SnPtS4, sheet, +3.6% biaxial strain in its plane by HSE06@PBE -> electron affinity 4.64 eV
HfTe2I2, sheet by LDA -> electron affinity 4.43 eV
Sn6MgZnO8, 2D sheet by PBEsol (remark: doubtful) -> electron affinity 2.26 eV
In3GaS4, 2D sheet by PBEsol (remark: doubtful) -> electron affinity 4.53 eV
Hf2SnS3Se3, sheet by LDA (remark: doubtful) -> electron affinity 5.59 eV
ZrSSe, 2D sheet by LDA (remark: doubtful) -> electron affinity 5.37 eV
PbSc2Te4, 2D sheet by PW91 -> electron affinity 4.60 eV
Zn2NBr, 2D sheet, biaxial in-plane strain ε = +1% by PBEsol+SOC -> electron affinity 3.85 eV
MgGeBr6, 2D sheet by HSE06@PBE -> electron affinity 5.20 eV
Re2Se3S, 2D sheet, biaxial in-plane strain ε = +1.5% by PBE (remark: doubtful) -> electron affinity 3.99 eV
vanadium diselenide (VSe2), 2D sheet, biaxial in-plane strain ε = +2% by HSE06 (remark: doubtful: the run may have ended in a false, metastable or unconverged electronic or spin state) -> electron affinity 5.63 eV
gallium(III) nitride (GaN), 2D sheet by PBE0@PBE -> electron affinity 2.42 eV
HfSn3Se8, 2D sheet, biaxial in-plane strain ε = +2% by LDA -> electron affinity 6.14 eV
stannous oxide (SnO), 2D sheet by MS2 -> electron affinity 2.59 eV
ZrSnO4, sheet by HSE06 -> electron affinity 4.66 eV
platinum(IV) sulfide (PtS2), 2D sheet by HSEsol -> electron affinity 4.49 eV
InTeI, 2D sheet, +3% uniaxial strain along the shortest lattice vector by RPBE -> electron affinity 4.24 eV
GeSb2Se4, 2D sheet by PBEsol (remark: doubtful) -> electron affinity 4.78 eV
Ge4SSeTe2, sheet by rev-vdW-DF2 -> electron affinity 3.87 eV
MoO3, sheet, +1.5% biaxial strain in its plane by HSE06@PBE -> electron affinity 6.19 eV
WSeTe, sheet, +3% biaxial strain in its plane by MS2 (remark: doubtful) -> electron affinity 3.72 eV
titanium dibromide (TiBr2), 2D sheet, εxx = +2.4%, other strain components zero, x ∥ shortest lattice vector by r2SCAN+rVV10 -> electron affinity 4.33 eV
SnSiS2Se2, 2D sheet, biaxial in-plane strain ε = +1.5% by HSE06@PBE (remark: doubtful) -> electron affinity 5.71 eV
gold monobromide (AuBr), 2D sheet, biaxial in-plane strain ε = +2% by PBE -> electron affinity 3.24 eV